r²SCAN run on La2YMg (space group P4/mmm) finished: formation energy from the elements = -0.03 eV/atom
r²SCAN run on Ni5 Pd1 Ti6 (space group C2/m) finished: formation energy from the elements = -0.38 eV/atom
r²SCAN run on Cu3 Ni4 (space group I4/mmm) finished: formation energy from the elements = 0.04 eV/atom
r2SCAN+rVV10 run on C12H15N3O7S (space group P21) finished: formation energy from the elements = -0.48 eV/atom
r²SCAN run on Ca2 Ir2 Zn1 (space group Immm) finished: formation energy from the elements = -0.49 eV/atom
r2SCAN+rVV10 run on C5H7FO4 (space group P21/c) finished: formation energy from the elements = -0.65 eV/atom
r²SCAN run on Rh1 Sr3 Zn2 (space group Pnma) finished: formation energy from the elements = -0.31 eV/atom
r²SCAN run on Ca3 Rh3 Zn1 (space group Cmcm) finished: formation energy from the elements = -0.46 eV/atom
r²SCAN run on Ac2Mn2As2O3 (space group I4/mmm) finished: formation energy from the elements = -2.18 eV/atom
r2SCAN+U+rVV10 run on Cl12 Li1 Mn5 (space group C2/m) finished: formation energy from the elements = -1.59 eV/atom
r²SCAN run on Mn1 S6 Sc1 Zr2 (space group R3) finished: formation energy from the elements = -1.70 eV/atom
r2SCAN+rVV10 run on C18H18ClNOS (space group P-1) finished: formation energy from the elements = -0.07 eV/atom